{"formula": "Na2MoO2F4", "sg": "P21/c", "xc": "r²SCAN", "elastic constant (C11) [GPa]": 47.9, "elastic constant (C12) [GPa]": 23.8, "elastic constant (C13) [GPa]": 9.3, "elastic constant (C22) [GPa]": 55.2, "elastic constant (C23) [GPa]": 11.8, "elastic constant (C33) [GPa]": 54.6}